Computed values

LDA gives alpha-PbSnF4 (P4/nmm) an energy relative to C2221 (form 1) of -44.13 meV atom⁻¹.